LAK on r2SCAN geometries gives In-doped 4H-SiC (P6₃mc, 3.0×10²¹ cm⁻³, 6.25% of C sites substituted) (neutral dopants periodically arranged on hexagonal sites (4 Si neighbors, symmetry 3m), undoped lattice constants from r2SCAN, SOC omitted) (remark: not checked against measurements; another form is close in energy, and other methods may prefer it) a theoretical mean energy of the third-lowest majority-spin impurity band in the gap (above the valence band edge) of 2.62 eV, a theoretical bottom of the third-lowest majority-spin impurity band in the gap (above the valence band edge) of 2.14 eV, a theoretical top of the third-lowest majority-spin impurity band in the gap (above the valence band edge) of 3.39 eV, a filling of the third-lowest majority-spin impurity band in the gap of 60 %, a share on In of the third-lowest majority-spin impurity band in the gap of 31 % and a share on In's neighbors of the third-lowest majority-spin impurity band in the gap of 27 %.

LAK on r2SCAN geometries predicts that Bi-doped 4H-SiC (P6₃mc, 1.3×10²¹ cm⁻³, 2.78% of C sites substituted) (neutral dopants periodically arranged on hexagonal sites (4 Si neighbors, symmetry 3m), undoped lattice constants from r2SCAN, SOC omitted) (remark: not checked against measurements; another form is close in energy, and other methods may prefer it; its carriers are neither clearly free nor bound; the valence band edge is ill-defined) has a theoretical mean energy of the third-lowest majority-spin impurity band in the gap (above the valence band edge) of 2.65 eV, a theoretical bottom of the third-lowest majority-spin impurity band in the gap (above the valence band edge) of 2.39 eV, a theoretical top of the third-lowest majority-spin impurity band in the gap (above the valence band edge) of 2.90 eV, a filling of the third-lowest majority-spin impurity band in the gap of 96 %, a share on Bi of the third-lowest majority-spin impurity band in the gap of 7.0 % and a share on Bi's neighbors of the third-lowest majority-spin impurity band in the gap of 20 %.